{"formula": "amorphous In-Ga-Zn-O (In:Ga:Zn = 1:3:6)", "case": "O atom (bonded to 2 Ga and 2 Zn; 3.23 Å from the defect) at interstitial H (charge +1; as a hydroxyl; nearest metals Zn at 2.4 Å, Zn at 2.5 Å, Zn at 2.7 Å, Ga at 2.9 Å and In at 2.9 Å)", "xc": "HSE06 on r2SCAN geometries", "remark": "such values missed their lab check; a learned potential made the glass", "electric quadrupole coupling constant C_Q of the O-17 nucleus [MHz]": 2.77}
{"formula": "amorphous In-Zn oxide (In:Zn = 1:3)", "case": "O atom (bonded to 1 In and 3 Zn; 3.41 Å from the defect) at an O vacancy (charge +2; the missing O was bonded to 4 Zn; nearest metals Zn at 2.4 Å, Zn at 2.5 Å, Zn at 2.6 Å, Zn at 2.6 Å and Zn at 3.3 Å)", "xc": "LAK on r2SCAN geometries", "remark": "such values missed their lab check; a learned potential made the glass; includes a lasting rearrangement of the glass", "electric quadrupole coupling constant C_Q of the O-17 nucleus [MHz]": 2.68}
{"formula": "amorphous In-Ga-Zn-O (In:Ga:Zn = 2:1:2)", "case": "O atom (bonded to 1 In, 1 Ga and 1 Zn; 3.47 Å from the defect) at an O vacancy (charge +2; the missing O was bonded to 2 In, 1 Ga and 1 Zn; nearest metals Zn at 2.0 Å, Ga at 2.4 Å, In at 2.4 Å, In at 2.4 Å and Zn at 3.2 Å)", "xc": "LAK on r2SCAN geometries", "remark": "such values missed their lab check; a learned potential made the glass; includes a lasting rearrangement of the glass", "electric quadrupole coupling constant C_Q of the O-17 nucleus [MHz]": 4.16}
{"formula": "a-In2O3", "case": "O atom (bonded to 3 In at 2.05 to 2.19 Å), no defects, quench #2", "xc": "LAK on r2SCAN geometries", "remark": "such values missed their lab check; a learned potential made the glass", "electric quadrupole coupling constant C_Q of the O-17 nucleus [MHz]": 2.79}